DFT results

octafluorocyclobutane adsorbed on fluorinated monoclinic HfO2(001), with 7.6 bridging F per nm², non-dissociative adsorption, θ = 0.95 nm⁻² / r²SCAN+rVV10 (remark: one of several forms of this termination; the surface is metastable, as it has a lower form) / shortest bond length between an F atom of the adsorbate and an Hf atom of the surface: 2.47 Å / largest-magnitude change in C-F bond length on adsorption (signed): 0.033 Å
isolated K⁰–Hg⁰ atom pair, lowest-lying state found, rV(r)/(Z_1Z_2) in atomic units / scalar-relativistic r²SCAN (remark: not checked against measurements) / screening function Φ(R = 0.7 Å): 0.0224 / screening function Φ(R = 0.8 Å): 0.0154 / screening function Φ(R = 0.9 Å): 0.0108 / screening function Φ(R = 1 Å): 0.00772 / screening function Φ(R = 1.1 Å): 0.00563 / screening function Φ(R = 1.2 Å): 0.00414
amorphous Al2O3 with 7.2 OH per nm², MoO2Cl2 adsorbed on a full inhibitor layer of isopropanol (bound by iPrOH + OH* → C3H7O* + H2O; 3.6 per nm²), less one molecule per cell,, 1.11 nm² cell / HSE06-D3(BJ)//r²SCAN+rVV10 (remark: not checked against measurements; one patch of a glass that a learned potential made; the slab has a lower form) / non-dissociative adsorption energy (negative if bound): -1.32 eV
a-Ta2O5 with an OH site density of 4.7 sites/nm², reaction O-H* + Ru(EtCp)2 → O-Ru(EtCp)* + EtCpH (Ru(EtCp)2 = bis(ethylcyclopentadienyl)ruthenium) at a full inhibitor layer of trimethoxy(propyl)silane (bound by Si(nPr)(OMe)3 + H* → SiC5H13O2* + CH4O; 1.6 per nm²), less one molecule per cell,, 10 Pa gas pressure, 1.27 nm² cell / transition-state theory on rev-vdW-DF2//r²SCAN+rVV10 (remark: not checked against measurements; from a constrained structure, not a true saddle; one patch of a glass that a learned potential made; the product can fall back, so it assumes a further step that takes 1 s; the slab has a lower form; with estimated vibrations) / log10(net TOF / s⁻¹) at 150 °C, without competing reactions: -12.6 / log10(net TOF / s⁻¹) at 250 °C, without competing reactions: -11.7 / log10(net TOF / s⁻¹) at 350 °C, without competing reactions: -9.2
gaseous TaF5, name: tantalum pentafluoride / binary-encounter-Bethe (BEB) theory on Hartree-Fock orbitals with an ωB97M-V threshold (remark: not checked against measurements; Hartree-Fock's electronic state may differ from DFT's) / electron-impact total ionization cross section (TICS) at 20 eV: 0.426 Å² / electron-impact total ionization cross section (TICS) at 30 eV: 2.75 Å² / electron-impact total ionization cross section (TICS) at 50 eV: 5.50 Å² / electron-impact total ionization cross section (TICS) at 70 eV: 6.85 Å² / electron-impact total ionization cross section (TICS) at 100 eV: 7.64 Å² / electron-impact total ionization cross section (TICS) at 200 eV: 7.34 Å²
the gas-phase dissociative electron attachment e⁻ + SiHF2I → SiHF2⁻ + I / ωB97M-V//ωB97X-D3(BJ) (remark: not checked against measurements) / E_th (thermochemical, 0 K): 1.51 eV
amorphous form of InGaZnO4, O atom (bonded to 3 In, 1 Ga and 1 Zn; 3.89 Å from the defect) at interstitial H (charge +1; as a hydroxyl; nearest metals Zn at 2.2 Å, Ga at 2.4 Å, In at 2.7 Å, Ga at 2.8 Å and In at 2.9 Å) / HSE06 on r²SCAN geometries (remark: such values missed their lab check; a learned potential made the glass) / electric quadrupole coupling constant C_Q of the O-17 nucleus: 0.85 MHz
bare Si(100) slab with p(2×2) dimer buckling, Cl atom (bonded to Si of the surface) of reacted HCl (split into Cl (on Si) and H (on Si)), adsorption density 0.85 nm⁻² / r²SCAN ΔSCF on r²SCAN+rVV10 geometries (remark: other products may be lower) / chlorine 2p3/2 ionisation energy referred to the adsorbate-free surface's vacuum level after calibration against a single measured line: 204.01 eV
alpha-quartz SiO2 in P3221, Ge on Si's site, with the pure elements as reservoirs / r²SCAN with HSE06 band edges (remark: not checked against measurements) / formation energy for E_F in the middle of the band gap: 3.92 eV / most stable charge state with the Fermi level at midgap: 0.00 e
YRh3B2 in P6/mmm, No. 191, r2SCAN-optimized geometry / r²SCAN+SOC / Sharvin conductance per unit area through the (0001) plane: 0.974 ×10¹⁵ S/m² / Sharvin conductance per unit area through the (10-10) plane: 0.332 ×10¹⁵ S/m² / Sharvin conductance per unit area through the (11-20) plane: 0.335 ×10¹⁵ S/m² / Sharvin conductance per unit area through the (10-11) plane: 0.831 ×10¹⁵ S/m²
C_i in a stack of amorphous SiO2 between Ru(0001) electrodes at 1.1 excess O per square nanometre, d = 1.0 Å from the electrode's outermost plane, interface 1, 10.5×10¹³ cm^-2 / PBEsol (remark: one site in one model; not checked against measurements) / formation energy at the electrode's Fermi level (against graphite): -0.09 eV
ScCu2Si2 in I4/mmm, No. 139 / HSE06 (remark: not checked against measurements) / a-axis ρ₀λ figure of merit in the constant-mean-free-path approximation: 18.3 ×10⁻¹⁶ Ω m² / product of bulk resistivity and electron mean free path for current along c, with constant mean free path: 18.8 ×10⁻¹⁶ Ω m² / direction-averaged ρ₀λ product (constant mean free path approximation): 18.4 ×10⁻¹⁶ Ω m²